Computed values

Tc2Zr3Mg (P4/mmm) / DFT-r2SCAN / (ρλ)_max (worst transport axis): 18.6 ×10⁻¹⁶ Ω m²
Ti2Nb2Co (I4/mmm) / DFT-r2SCAN / (ρλ)_max (worst transport axis): 31.9 ×10⁻¹⁶ Ω m²
Mg4Ag5Al (P4/mmm) / DFT-r2SCAN / (ρλ)_max (worst transport axis): 13.3 ×10⁻¹⁶ Ω m²
Co3HoB2 (P6/mmm) / DFT-r2SCAN / (ρλ)_max (worst transport axis): 44.1 ×10⁻¹⁶ Ω m²
Zn9Fe3Hf (C2/m) / DFT-r2SCAN / (ρλ)_max (worst transport axis): 23.9 ×10⁻¹⁶ Ω m² / current spin polarization: -2 %
ScRhGa5 (P4/mmm) / DFT-r2SCAN / (ρλ)_max (worst transport axis): 19.7 ×10⁻¹⁶ Ω m²
ScHfSb2 (R-3m) / DFT-r2SCAN / (ρλ)_max (worst transport axis): 19.4 ×10⁻¹⁶ Ω m²
YAg2 (Imma) / DFT-r2SCAN / (ρλ)_max (worst transport axis): 20.4 ×10⁻¹⁶ Ω m²
FeMn3N4 (I-42m) / DFT-r2SCAN / (ρλ)_max (worst transport axis): 62.6 ×10⁻¹⁶ Ω m² / current spin polarization: 99 %
IrRhMg2 (Cm) / DFT-r2SCAN / (ρλ)_max (worst transport axis): 28.8 ×10⁻¹⁶ Ω m²
Ni9CrGe2 (P4/mmm) / DFT-r2SCAN / (ρλ)_max (worst transport axis): 28.7 ×10⁻¹⁶ Ω m² / current spin polarization: 19 %
Ir5Ta4Hf (P4/mmm) / DFT-r2SCAN / (ρλ)_max (worst transport axis): 9.37 ×10⁻¹⁶ Ω m²
Al2Ag9Mg (P4/mmm) / DFT-r2SCAN / (ρλ)_max (worst transport axis): 11.8 ×10⁻¹⁶ Ω m²
Zn2Zr2C (R-3m) / DFT-r2SCAN / (ρλ)_max (worst transport axis): 28.2 ×10⁻¹⁶ Ω m²
Co5Y2Si4 (Fmmm) / DFT-r2SCAN / (ρλ)_max (worst transport axis): 27.2 ×10⁻¹⁶ Ω m²
Ni5TiP (P4/mmm) / DFT-r2SCAN / (ρλ)_max (worst transport axis): 35.4 ×10⁻¹⁶ Ω m²
AlPd14Fe (P4/mmm) / DFT-r2SCAN / (ρλ)_max (worst transport axis): 10.9 ×10⁻¹⁶ Ω m² / current spin polarization: 19 %
SnZn2PtBa (I4mm) / DFT-r2SCAN / (ρλ)_max (worst transport axis): 23.5 ×10⁻¹⁶ Ω m²
Pt2Y3Si4 (C2/m) / DFT-r2SCAN / (ρλ)_max (worst transport axis): 35.8 ×10⁻¹⁶ Ω m²
Ga2Pt2PdLa (Cmmm) / DFT-r2SCAN / (ρλ)_max (worst transport axis): 24.3 ×10⁻¹⁶ Ω m²
Na2Cu2TiSe4 (C2/m) / DFT-r2SCAN / (ρλ)_max (worst transport axis): 701 ×10⁻¹⁶ Ω m² / current spin polarization: -4 %
Sc2NiPtGa4 (Amm2) / DFT-r2SCAN / (ρλ)_max (worst transport axis): 25.7 ×10⁻¹⁶ Ω m²
SnAu6Cu (P4/mmm) / DFT-r2SCAN / (ρλ)_max (worst transport axis): 10.5 ×10⁻¹⁶ Ω m²
Rh4HfMg3 (R-3m) / DFT-r2SCAN / (ρλ)_max (worst transport axis): 12.9 ×10⁻¹⁶ Ω m²
SrIn6Sn2 (P-3m1) / DFT-r2SCAN / (ρλ)_max (worst transport axis): 45.4 ×10⁻¹⁶ Ω m²
Zn6Ac2Si3 (P-62m) / DFT-r2SCAN / (ρλ)_max (worst transport axis): 139 ×10⁻¹⁶ Ω m²
NiTa4Ge (I422) / DFT-r2SCAN / (ρλ)_max (worst transport axis): 38.5 ×10⁻¹⁶ Ω m²
Ga3AgY4 (P4/mmm) / DFT-r2SCAN / (ρλ)_max (worst transport axis): 25.5 ×10⁻¹⁶ Ω m²
Ga2Au6Ge (C2/m) / DFT-r2SCAN / (ρλ)_max (worst transport axis): 14.5 ×10⁻¹⁶ Ω m²
Rh2Hf8O (C2/m) / DFT-r2SCAN / (ρλ)_max (worst transport axis): 39.2 ×10⁻¹⁶ Ω m²
Sn3InAu3 (R-3) / DFT-r2SCAN / (ρλ)_max (worst transport axis): 17.5 ×10⁻¹⁶ Ω m²
SnAuAg6 (Pmm2) / DFT-r2SCAN / (ρλ)_max (worst transport axis): 17.2 ×10⁻¹⁶ Ω m²